| Formula | Space group | Method | Result |
|---|---|---|---|
| RuO3 | P6_322 | r2SCAN | calculated bandgap 0.00 eV |
| Mg3RhGa2 | Immm | r2SCAN | cell volume per atom 17.9 Å³/atom |
| NiAu5Zn6 | Immm | r2SCAN | density of states at the Fermi level with spin-orbit coupling 0.27 per eV per atom |
| C7H5Cl2FN2O3 | P-1 | HSE06 | calculated Eg (direct) 4.87 eV; calculated band-gap energy (incl. SOC) 4.87 eV |
| Cs3CrS3 | Cmce | r2SCAN+rVV10 | average net Bader charge per Cs atom 0.78 e; average net Bader charge per Cr atom 1.29 e; average net Bader charge per S atom -1.21 e |
| FrClF4 | Immm | r2SCAN | electron band mass 14.00 m_0 |
| ZrMoB3 | Cmcm | r2SCAN | Drude plasma frequency 4.31 eV; vF,rms 5.51 ×10⁵ m/s; ρ0λ product 15.1 ×10⁻¹⁶ Ω m²; minimum plasma frequency 3.80 eV; max. plasma freq. 4.57 eV; product of resistivity and electron mean free path along the most favourable axis 13.2 ×10⁻¹⁶ Ω m² |
| C18H11BrCl2N2O | P-1 | r2SCAN+rVV10 shifted to the HSE06 gap | optical absorption edge at 1 μm⁻¹ (direct transitions only) 3.37 eV; calculated offset of the absorption onset above the band gap 0.10 eV; optical absorption edge at 10 μm⁻¹ (direct transitions only) 3.47 eV; α at 589 nm (direct transitions only) 0.00 per μm; ideal solar conversion efficiency of a 0.5 micron thick PV cell without phonon-assisted absorption 1.9 % |
| K3YPu2Se6 | C2/m | r2SCAN+rVV10 | occupation n_4p per Se atom 4.8; centroid of the occupied Se 4p PDOS (E_VBM = 0) -2.37 eV |
| MgW2Ir3 | P4/mmm | r2SCAN | EFG Vzz (Mg) 0.13 ×10²¹ V/m²; asymmetry parameter of the electric field gradient at Mg 0.00; modulus of the magnesium nuclear quadrupole coupling e²Qq/h 0.617 MHz; highest zero-field quadrupole resonance frequency of the Mg nuclei 0.185 MHz; EFG Vzz (W) 3.82 ×10²¹ V/m²; asymmetry parameter of the electric field gradient at W 0.00 |
| ScPaGeO6 | P-31c | r2SCAN shifted to the HSE06 gap | optical absorption edge at 1 μm⁻¹ (direct transitions only) 4.79 eV; calculated offset of the absorption onset above the band gap 0.08 eV; optical absorption edge at 10 μm⁻¹ (direct transitions only) 5.42 eV; α at 589 nm (direct transitions only) 0.00 per μm; ideal solar conversion efficiency of a 0.5 micron thick PV cell without phonon-assisted absorption 0.0 % |
| In4As3P | Pmm2 | r2SCAN+rVV10 | elastic tensor component C11 109 GPa; elastic tensor component C12 28.7 GPa; elastic tensor component C13 49.8 GPa; elastic tensor component C22 109 GPa; elastic tensor component C23 49.9 GPa; elastic tensor component C33 88.2 GPa |